DFT results

Ra5Te4Se [I4/m] by r2SCAN+rVV10 → magnetic moment 0.00 μB per atom
Sr3Mn2As2F4 [R-3m] by r2SCAN → magnetic moment 0.00 μB per atom
Bi4MnS7 [C2/m] by r2SCAN → magnetic moment 0.00 μB per atom
RbPdCrF6 [P4/nmm] by r2SCAN+U → magnetic moment 0.56 μB per atom
Mn3Si2O5(OH)4 [P31m] by PBE → magnetic moment 0.28 μB per atom
Sr2Cr3NiAs4 [C2/m] by r2SCAN → magnetic moment 0.00 μB per atom
ScCo3B2 [P6/mmm] by r2SCAN → magnetic moment 0.00 μB per atom
Li2BaRh4Ge2 [P4/mmm] by r2SCAN → magnetic moment 0.00 μB per atom
AlThTe3 [R-3] by r2SCAN+rVV10 → magnetic moment 0.00 μB per atom
LiZrRuIn [F-43m] by r2SCAN → magnetic moment 0.00 μB per atom
RbLaO2 [R-3m] by PBE → magnetic moment 0.00 μB per atom
TiFeCoAl [F-43m] by PBE → magnetic moment 0.00 μB per atom
FeCoPt2 [P4/mmm] by r2SCAN → magnetic moment 1.49 μB per atom
CaCo2SiAs [P4/mmm] by r2SCAN → magnetic moment 0.00 μB per atom
InAlSnCl6 [Pc] by r2SCAN → magnetic moment 0.00 μB per atom
TlLuOS [R-3m] by r2SCAN+rVV10 → magnetic moment 0.00 μB per atom
BaI2 [P42/mnm] by PBE → magnetic moment 0.00 μB per atom
MnRh3As [P4/nmm] by PBE → magnetic moment 0.00 μB per atom
Mn2CrCl6 [Pnnm] by r2SCAN+U → magnetic moment 0.00 μB per atom
LiMgPdP [F-43m] by r2SCAN → magnetic moment 0.00 μB per atom
LaPO4 [I-42m] by r2SCAN → magnetic moment 0.00 μB per atom
K2TiP2 [Ibam] by r2SCAN → magnetic moment 0.00 μB per atom
Ni3In2Pb [P6/mmm] by r2SCAN → magnetic moment 0.00 μB per atom
UTi2 [R3m] by r2SCAN+D4 → magnetic moment 0.00 μB per atom